{"compound": "the reaction RuF5* → RuF4* + F* on Ru(0001) precovered with 9.8 O per nm²", "system": "1.02 nm² cell", "method": "optB88-vdW//rev-vdW-DF2", "remark": "the same calculation in rev-vdW-DF2 missed its lab check on clean surfaces' barriers; it binds differently on the clean surface", "difference in gas-referenced transition-state energy between the covered and clean surfaces (covered − clean) [eV]": 2.94}
{"compound": "the reaction SiH(CH3)3* → SiH(CH3)2* + CH3* on Mo(110) precovered with 10.7 O per nm²", "system": "1.12 nm² cell", "method": "rev-vdW-DF2", "remark": "this method missed its lab check on clean surfaces' barriers; the layer has a lower arrangement that the search missed; a lower path, on which other bonds change too, may exist; the clean surface's value is doubtful; further bonds break past the saddle", "difference in gas-referenced transition-state energy between the covered and clean surfaces (covered − clean) [eV]": 0.36}
{"compound": "ALD surface step RhCl(CO)2* + B* → Rh(CO)2* + BCl* on Rh(211) with 10.3 nm⁻² of preadsorbed B", "system": "supercell area of 1.07 nm²", "method": "optB88-vdW//rev-vdW-DF2", "remark": "the same calculation in rev-vdW-DF2 missed its lab check on clean surfaces' barriers; the surface itself rearranges; the clean surface was searched harder than the layer", "difference in gas-referenced transition-state energy between the covered and clean surfaces (covered − clean) [eV]": 0.89}